Simulation summary

Q: What does r2SCAN+rVV10 give for monoclinic CsUO3Br (P21/m, monoclinic)?
A: The number of electrons in occupied 2p states per O atom is 4.4, the band center ε_2p − E_VBM of occupied O states is -2.55 eV, the number of electrons in occupied 4p states per Br atom is 5.4 and the band center ε_4p − E_VBM of occupied Br states is -1.15 eV.

Q: What does r2SCAN+rVV10 give for triclinic CsTaSiS5 (P-1, triclinic)?
A: The V/N is 25.4 Å³/atom.

Task: estimate the r²SCAN result for monoclinic Sr5CaO6 (C2/m, monoclinic).
Answer: B/G 1.55, compressional wave velocity 6.12 km/s, shear wave velocity 3.60 km/s, average acoustic velocity 3.99 km/s, ΘD 466 K and theoretical minimum κL 1.1 W/(m·K)

Q: What does r2SCAN+rVV10 give for monoclinic C12H16Cl2N4Ni (P21/c, monoclinic)?
A: The electron effective mass mn* (density of states) is 5.8 mₑ, the CB effective density of states at room temperature is 3.5e+20 cm⁻³, the separation between the lowest conduction band and the next one of the same spin is 0.00 eV, the exchange splitting between the conduction band minima of the two spin channels is 0.37 eV, the hole effective mass mp* is 15 mₑ and the hole density-of-states effective mass is 6.0 mₑ.

Q: What does r²SCAN give for tetragonal Ti4MnSb2 (I4/mcm, tetragonal)?
A: The site-projected magnetic moment of Ti is 0.62 μB, the site-projected magnetic moment of Mn is -2.36 μB and the site-projected magnetic moment of Sb is -0.06 μB.

Task: estimate the r²SCAN result for orthorhombic Pd5Bi6 (Immm, orthorhombic).
Answer: reflectivity for light of wavelength 450 nm 52 %, reflectivity for light of wavelength 550 nm 56 %, reflectivity for light of wavelength 633 nm 64 % and reflectivity for light of wavelength 650 nm 65 %

Q: What does r²SCAN give for orthorhombic BaIrSi (Cmce, orthorhombic)?
A: The Ba 5d partial density of states at the Fermi level per eV per Ba atom is 0.33, the Ir 5d partial density of states at the Fermi level per eV per Ir atom is 0.25 and the Si 3p partial density of states at the Fermi level per eV per Si atom is 0.32.

Q: What does r2SCAN+rVV10 give for K6CdBr8 (Fm-3m)?
A: The avg. Bader vol. (K) is 21.9 Å^3, the avg. Bader vol. (Cd) is 17.5 Å^3 and the avg. Bader vol. (Br) is 43.5 Å^3.

Q: What does HSE06 give for monoclinic Sr2SiF8 (C2/m, monoclinic)?
A: The theoretical lowest direct bandgap is 8.94 eV and the theoretical band gap with SOC is 8.94 eV.

Q: What does r2SCAN+rVV10 give for SbF3 (P4/nmm) (remark: elastically unstable)?
A: The C11 is 71.4 GPa, the C12 is 55.6 GPa, the C13 is 4.0 GPa, the C33 is 22.8 GPa, the C44 is -1.2 GPa and the C66 is 77.1 GPa.

Task: estimate the r2SCAN+rVV10 result for rhombohedral AgReBr6 (R-3, rhombohedral).
Answer: NN Re–Br separation 2.48 Å and NN Ag–Br separation 2.80 Å

Q: What does r2SCAN+rVV10 give for C3H8N2O6Zn (P212121)?
A: The ΔHf is -0.80 eV atom⁻¹.